{"compound": "SiO2 on Si(001) (model 2)", "system": "Si dangling bond (backed by three Si, a centre of the Pb family) near the interface, 1.2 Å into the Si from interface 2, total charge 0, reaction: Si-H + NH3 → Si-NH2 + H2", "method": "RPBE + transition-state theory with a kT/h prefactor", "remark": "one path at one site in one model; the bonds that change differ from those named; the products have a lower arrangement; not checked against measurements", "log10 of the zero-point-corrected reverse rate per second (at 125 °C)": 6.4, "log10 of the zero-point-corrected reverse rate per second (at 400 °C)": 9.3}
{"compound": "an O vacancy near the interface of SiO2 on Ge(001)", "system": "0.5 Å into the amorphous SiO2 from interface 1, total charge +1, reaction: Si-H-Ge → Si-Ge + H on a nearby anion", "method": "r2SCAN + transition-state theory with a kT/h prefactor", "remark": "one path at one site in one model; the products have a lower arrangement; not checked against measurements", "log10 of the zero-point-corrected reverse rate per second (at 125 °C)": -7.5, "log10 of the zero-point-corrected reverse rate per second (at 400 °C)": 1.1}
{"compound": "regular In–O bond near the Al2O3/cation-terminated In0.5Ga0.5As(001) interface", "system": "0.5 Å into the amorphous Al2O3 from interface 1, the upper cation-terminated (001) face of In0.5Ga0.5As against Al2O3, total charge 0, reaction: In-O + H2O → In-OH + H-O", "method": "RPBE + transition-state theory with a kT/h prefactor", "remark": "one path at one site in one model; the products have a lower arrangement; not checked against measurements", "log10 of the zero-point-corrected reverse rate per second (at 125 °C)": 5.2, "log10 of the zero-point-corrected reverse rate per second (at 400 °C)": 8.6}
{"compound": "O vacancy (V_O) near the interface in Al-doped HfO2 on SiO2 on Si(001)", "system": "0.8 Å into the amorphous SiO2 from interface 2, the first interface of SiO2 with HfO2, total charge 0, reaction: Si-Si + a free H atom → Si• + H-Si, or a bridge of H", "method": "r2SCAN+rVV10 + transition-state theory with a kT/h prefactor", "remark": "one path at one site in one model; may include a change elsewhere in the stack; not checked against measurements", "log10 of the zero-point-corrected reverse rate per second (at 125 °C)": 3.8, "log10 of the zero-point-corrected reverse rate per second (at 400 °C)": 7.7}
{"compound": "C dangling bond (three Si back bonds) near the interface of SiO2 with the polar faces of 4H-SiC", "system": "0.8 Å into the 4H-SiC from interface 2, the C face, (000-1), of 4H-SiC against SiO2, total charge 0, reaction: C-H + HCl → C-Cl + H2", "method": "HSE06 + transition-state theory with a kT/h prefactor", "remark": "one path at one site in one model; the products have a lower arrangement; not checked against measurements", "log10 of the zero-point-corrected reverse rate per second (at 125 °C)": -5.4, "log10 of the zero-point-corrected reverse rate per second (at 400 °C)": 2.3}
{"compound": "threefold-coordinated Ge atom with one dangling bond and three O neighbours, near the interface between GeO2 and Ge(001)", "system": "3.7 Å into the amorphous GeO2 from interface 2, total charge 0, reaction: Ge• + H2O → Ge-OH + H", "method": "RPBE + transition-state theory with a kT/h prefactor", "remark": "one path at one site in one model; the released atom ends up bonded, not free; not checked against measurements", "log10 of the zero-point-corrected reverse rate per second (at 125 °C)": -5.7, "log10 of the zero-point-corrected reverse rate per second (at 400 °C)": 2.1}
{"compound": "N vacancy near the interface of SiO2 on the polar faces of GaN", "system": "0.7 Å into the GaN from interface 2, the N face, (000-1), of GaN against SiO2, total charge +1, reaction: among the atoms of the N vacancy + H2, a step that breaks Ga-H and Si-H and forms Ga-H and Si-H", "method": "r2SCAN + transition-state theory with a kT/h prefactor", "remark": "one path at one site in one model; a more direct path may be much lower; the products have a lower arrangement; not checked against measurements", "log10 of the zero-point-corrected reverse rate per second (at 125 °C)": 7.3, "log10 of the zero-point-corrected reverse rate per second (at 400 °C)": 9.8}
{"compound": "SiO2 on Si0.75Ge0.25(001) coherently strained to Si", "system": "Si dangling bond (backed by two Si and one Ge, a centre of the Pb family) near the interface, 0.9 Å into the Si0.75Ge0.25 from interface 1, total charge 0, reaction: Si-H + H2S → Si-SH + H2", "method": "r2SCAN+rVV10 + transition-state theory with a kT/h prefactor", "remark": "one path at one site in one model; the products have a lower arrangement; not checked against measurements", "log10 of the zero-point-corrected reverse rate per second (at 125 °C)": 0.6, "log10 of the zero-point-corrected reverse rate per second (at 400 °C)": 5.9}
{"compound": "a Si dangling bond (backed by one Ge, one O and one Si) near the interface of HfO2/SiO2 on Si0.5Ge0.5(001) strained to Si", "system": "0.7 Å into the Si0.5Ge0.5 from interface 1, the upper (001) face of Si0.5Ge0.5 against SiO2, total charge 0, reaction: Si• + NH3 → Si-NH2 + H", "method": "HSE06 + transition-state theory with a kT/h prefactor", "remark": "one path at one site in one model; the released atom ends up bonded, not free; more than one step, with one saddle converged; not checked against measurements", "log10 of the zero-point-corrected reverse rate per second (at 125 °C)": -3.9, "log10 of the zero-point-corrected reverse rate per second (at 400 °C)": 3.2}
{"compound": "regular Si–O bond, near-interface, SiO2 on Al0.25Ga0.75N polar faces", "system": "1.4 Å into the amorphous SiO2 from interface 2, the N face, (000-1), of Al0.25Ga0.75N against SiO2, total charge 0, reaction: Si-O + H2 → Si-H + H-O", "method": "RPBE + transition-state theory with a kT/h prefactor", "remark": "one path at one site in one model; the bonds that change differ from those named; the products have a lower arrangement; not checked against measurements", "log10 of the zero-point-corrected reverse rate per second (at 125 °C)": -3.4, "log10 of the zero-point-corrected reverse rate per second (at 400 °C)": 3.5}
{"compound": "V_O near the a-La2O3/a-HfO2 interface", "system": "1.2 Å into the amorphous La2O3 from interface 1, total charge +1, reaction: H in the O vacancy → the vacancy + H on a nearby anion", "method": "HISS + transition-state theory with a kT/h prefactor", "remark": "one path at one site in one model; an end point may not be fully relaxed; may include a change elsewhere in the stack; not checked against measurements", "log10 of the zero-point-corrected reverse rate per second (at 125 °C)": 8.7, "log10 of the zero-point-corrected reverse rate per second (at 400 °C)": 10.7}
{"compound": "near-interface O vacancy at SiO2 on fully relaxed Si0.5Ge0.5(001)", "system": "0.1 Å into the Si0.5Ge0.5 from interface 1, total charge 0, reaction: Si-Si + H2 → Si-H + H-Si", "method": "r2SCAN+rVV10 + transition-state theory with a kT/h prefactor", "remark": "one path at one site in one model; not checked against measurements", "log10 of the zero-point-corrected reverse rate per second (at 125 °C)": -7.2, "log10 of the zero-point-corrected reverse rate per second (at 400 °C)": 1.3}